Calculated properties

## (0001) rhombohedral ordered Hf0.75Ti0.25N surface (R-3m, no. 166), outermost layer half a layer of Ti, subsurface N
r²SCAN results
outer atoms move out from slab middle (Ti): -0.30 Å

## monoclinic Ba2LaTaO6 (C2/m, no. 12), fluorine substituting for oxygen (F_O), 4i position, fractional coordinates 0.27, 0, 0.2
r2SCAN with HSE06 band edges results
remark: further charges may be stable
transition level above valence band (+1/0): 4.84 eV
transition level below conduction band (+1/0): 0.25 eV

## Bi1.8As0.2Te3 (R-3m, no. 166), configurationally random alloy
r2SCAN+rVV10 results
volume: 34 Å³ per atom

## (10-11) trigonal BaCa2Te3 surface (P-3m1, no. 164), outermost layer half a layer of Ba, subsurface Te, from the bulk band edges
r2SCAN+rVV10 results
ionization energy: 4.2 eV

## Li8PbO6 (R-3), interstitial H
DD-RSH-CAM results
remark: further charges may be stable
transition level above valence band (+1/-1): 4.56 eV
transition level below conduction band (+1/-1): 1.29 eV

## rhombohedral Ir3Se8 (R-3, no. 148), isolated Mn impurity
r²SCAN results
remark: it replaces Ir
heat of solution at saturation: 0.19 eV
change of volume: 5.3 Å³ per solute atom
solute moment: 4.0 μB

## SrCaZnP2 (Cmc21), Al on Zn's site, in the growth that favours it most
r2SCAN with HSE06 band edges results
formation energy with Fermi level in mid gap: 0.33 eV

## monoclinic ordered CuAlSe1.5S0.5 (C2, no. 5), magnesium substituting for copper (Mg_Cu), growth conditions giving the lowest defect formation energy
r2SCAN with HSE06 band edges results
formation energy with Fermi level at valence band top (charge +1): -0.44 eV
formation energy with Fermi level at valence band top (charge -1): 4.21 eV

## SrAg0.25Cu0.75As (P6_3/mmc, no. 194), configurationally random alloy
r²SCAN results
volume: 23 Å³ per atom

## Ta2Ni3S8 (Pbam), (110) surface, ending in Ni over S, S and Ta
r²SCAN results
empty surface states below conduction bottom: 0.13 eV
tensile surface stress averaged over directions: 0.1 N/m

## orthorhombic Rb2BiMoO4(PO4) (Ibca, no. 73), (011)-oriented surface, outermost layer Rb, subsurface BiO
r²SCAN results
outer atoms move out from slab middle (Rb): -0.40 Å

## Mn0.75Ga0.25Pd2 (Pnma, no. 62), configurationally random alloy
r²SCAN results
formation energy: -0.5 eV per atom

## tetragonal HfSiO4 (I4_1/amd, no. 141), phosphorus substituting for silicon (P_Si)
PBE0 results
remark: some electrons of P_Si(-3) may be the host's own
transition level above valence band (-1/-3): 6.89 eV

## cubic MgO (Fm-3m, no. 225), lithium–gallium defect pair (Li_Mg–Ga_Mg)
PBE0 results
transition level above valence band (+1/0): 0.41 eV
transition level above valence band (0/-2): 6.48 eV

## orthorhombic Mg2VN3 (Cmc2_1, no. 36), carbon substituting for nitrogen (C_N), Wyckoff site 4a, (x, y, z) = (0, 0.36, 0.13), atomic chemical potentials minimizing the defect formation energy
r2SCAN with HSE06 band edges results
formation energy with Fermi level in mid gap: 2.17 eV

## PbTe0.629S0.371 (Fm-3m, no. 225), configurationally random alloy
r2SCAN+rVV10 results
volume: 31 Å³ per atom

## alpha-HgS, oxygen substituting for sulfur (O_S)
r2SCAN+rVV10 with HSE06 band edges results
zero phonon line (hole capture at charge -2): 1.96 eV
relaxation energy (hole capture at charge -2): 0.69 eV
mean phonon energy (hole capture at charge -2): 18 meV
lower bound on the Huang Rhys factor (hole capture at charge -2): 37.6
classical barrier to nonradiative capture (hole capture at charge -2): 0.59 eV
emission peak if radiative (hole capture at charge -2): 1.28 eV

## orthorhombic NaTa3O8 (Ibam, no. 72), native tantalum interstitial (Ta_i)
r2SCAN with HSE06 band edges results
remark: further charges may be stable
unpaired electrons (charge +5): 0.00
unpaired electrons (charge +4): 1
unpaired electrons (charge +1): 0.00

## tetragonal YZnSn2 (P4/nmm, no. 129), isolated Sb impurity
r²SCAN results
remark: it replaces Sn
heat of solution at saturation: 0.37 eV
change of volume: 1.0 Å³ per solute atom

## SrVHTeO6 (P21/c), (100) surface, ending in SrHO over O
r²SCAN results
outer atoms move out from slab middle (Sr): -0.29 Å
outer atoms move out from slab middle (O): 0.10 Å
outer atoms move out from slab middle (H): -0.59 Å

## (11-20) hexagonal CaPd2Al3 surface (P6/mmm, no. 191), outermost layer 2 Al, subsurface Al
r²SCAN results
work function: 4.3 eV

## tetragonal CaWO4 (I4_1/a, no. 88), chlorine substituting for oxygen (Cl_O)
r2SCAN with HSE06 band edges results
remark: further charges may be stable
transition level above valence band (+1/0): 3.78 eV
transition level below conduction band (+1/0): 1.90 eV

## NiMn0.25Rh0.75F6 (R-3, no. 148), configurationally random alloy
r2SCAN+U results
mean nearest neighbour distances (Mn–F): 1.82 Å
mean nearest neighbour distances (Rh–F): 1.92 Å

## monoclinic LaCO (C2/m, no. 12), oxygen-site vacancy (V_O), growth conditions giving the lowest defect formation energy
r2SCAN with HSE06 band edges results
remark: further charges may be stable
formation energy with Fermi level at valence band top (charge +2): -5.89 eV
formation energy with Fermi level at valence band top (charge +1): -2.90 eV